First-principles data

We ran HSE06 + Boltzmann transport with a constant relaxation time on Li4Ba3Bi4 (space group Immm) (r2SCAN structure, axes a < b < c) (remark: the same calculation in r2SCAN missed its lab check on Hall coefficients for a constant mean free path; without dispersion, so weakly bound layers or chains may lie too far apart; its Fermi surface is small, so slight doping could change this greatly; so anisotropic that a polycrystal's value can lie far from the mean; numerically unsure, as it hardly conducts in one direction) and found that its ordinary low-field Hall coefficient RH for B ∥ a at 295 K (negative for electrons) is 86.1 ×10⁻¹⁰ m³/C, its ordinary low-field Hall coefficient RH for B ∥ b at 295 K (negative for electrons) is 225 ×10⁻¹⁰ m³/C, its low-field ordinary Hall coefficient RH at 295 K for B ∥ c is 45.6 ×10⁻¹⁰ m³/C and its orientationally averaged weak-field ordinary Hall coefficient at 295 K is 119 ×10⁻¹⁰ m³/C.
We ran LAK + Boltzmann transport with a constant mean free path on Cr3Si-type Mo3Pt (r2SCAN structure) (remark: the same calculation in r2SCAN missed its lab check; the lattice has imaginary phonons at 295 K in one or more functionals) and found that its ordinary low-field Hall coefficient RH at 295 K (negative for electrons) is -0.344 ×10⁻¹⁰ m³/C.